Within r2SCAN+rVV10, Bi$_{2}$CaSrZn (space group Cmc2$_{1}$) is found to have a formation energy per atom of -0.84 eV/atom.
HfPd$_{2}$Zn$_{2}$ (space group C2/c) was studied in r2SCAN, where its formation energy per atom equals -0.53 eV/atom.
Within r2SCAN, Mg2NbBO6 (space group Pnma) is found to have a formation energy per atom of -2.94 eV/atom.
Within r2SCAN, Ba4CaZr5O15 (space group Cmmm) is found to have a formation energy per atom of -3.55 eV/atom.
CsPuRhS$_{3}$ (space group P2$_{1}$/m) was studied in r2SCAN+rVV10, where its formation energy per atom equals -1.40 eV/atom.
Within r2SCAN, Cl$_{3}$CuLi$_{2}$ (space group Imm2) is found to have a formation energy per atom of -1.56 eV/atom.
Au$_{4}$Na$_{4}$Rb$_{3}$ (space group Immm) was studied in r2SCAN, where its formation energy per atom equals -0.25 eV/atom.
Within r2SCAN+rVV10, KCa2Br5 (space group Immm) is found to have a formation energy per atom of -2.19 eV/atom.
Ir$_{2}$Si$_{2}$Sn (space group I4/mmm) was studied in r2SCAN, where its formation energy per atom equals -0.46 eV/atom.
Ni$_{2}$Pt$_{2}$V (space group C2/m) was studied in r2SCAN, where its formation energy per atom equals -0.33 eV/atom.
Sr3LuFeO6 (space group R-3c) was studied in r2SCAN+U, where its formation energy per atom equals -2.99 eV/atom.
Ag$_{6}$ClLuO$_{8}$ (space group Fm$\bar{3}$m) was studied in r2SCAN, where its formation energy per atom equals -0.80 eV/atom.